Calculated properties

When Mo2Co (I4/mcm) is calculated with BEEF-vdW, the energy of formation is 0.05 eV per atom. When Ga3P2Sb (P-4m2, No. 115) is calculated with DFT (PBEsol), the energy of formation is -0.26 eV per atom. We ran r2SCAN+rVV10+SOC on Nb2CSi (Imm2) and found that its energy of formation is -0.30 eV per atom. When IrAu3 (Pm-3m, No. 221) is calculated with MS2, the energy of formation is 0.39 eV per atom. We ran r2SCAN+rVV10 on BaAl2Po4 (I422, No. 97) and found that its energy of formation is -0.78 eV per atom. When Mg3YCu4 (P4/mmm, No. 123) is calculated with hybrid DFT (HSE06) (remark: doubtful: it includes the strain energy of another functional's geometry), the energy of formation is -0.11 eV per atom. We ran TPSS on LiAgPbSnS2Se2 (P1, No. 1) and found that its energy of formation is -0.55 eV per atom. We ran DFT-LDA on Li3GaP2O8 (C2/m, No. 12) (remark: doubtful: it includes the strain energy of another functional's geometry) and found that its energy of formation is -2.60 eV per atom. When Mg2YBiO6 (R3) is calculated with r2SCAN+rVV10, the energy of formation is -2.55 eV per atom. When IrAsTe (P213, No. 198) is calculated with LAK, the energy of formation is -0.47 eV per atom. When Nb2CoAl8 (P4/mmm, No. 123) is calculated with OFR2, the energy of formation is -0.35 eV per atom. We ran DFT (r2SCAN) on TaRhPdAg (Pmmm, No. 47) and found that its energy of formation is -0.11 eV per atom. When Sr2AuO2Cl (R-3m, No. 166) is calculated with LAK (remark: doubtful: it includes the strain energy of another functional's geometry), the energy of formation is -2.43 eV per atom. We ran hybrid DFT (HSE06) on KSe8 (I-4m2, No. 119) and found that its energy of formation is -0.08 eV per atom. When PtRh4Au4 (I4/mmm, No. 139) is calculated with BEEF-vdW, the energy of formation is 0.16 eV per atom. When Sr2CuZnO4 (P4/mmm, No. 123) is calculated with DFT (PBEsol), the energy of formation is -1.85 eV per atom. We ran r2SCAN+rVV10 on In6AlP4As3 (R3m, No. 160) and found that its energy of formation is -0.38 eV per atom. When RuPt2Zn (I-4m2, No. 119) is calculated with hybrid DFT (HSE06), the energy of formation is -0.16 eV per atom. When CaInGe (P3m1, No. 156) is calculated with revTPSS (remark: doubtful: it includes the strain energy of another functional's geometry), the energy of formation is -0.41 eV per atom. We ran r2SCAN+rVV10 on TaWSe3Te (P3m1, No. 156) and found that its energy of formation is -0.59 eV per atom. We ran DFT-LDA on InGaAl2N3As (Pm, No. 6) (remark: doubtful: it includes the strain energy of another functional's geometry) and found that its energy of formation is -0.54 eV per atom. When Ru2RhAl3 (Cmmm, No. 65) is calculated with DFT-LDA (remark: doubtful: it includes the strain energy of another functional's geometry), the energy of formation is -0.82 eV per atom. When SrSiF6 (Fm-3m, No. 225) is calculated with optB88-vdW, the energy of formation is -3.57 eV per atom. We ran mBEEF on Hf3Ge (Pm-3m) and found that its energy of formation is -0.32 eV per atom.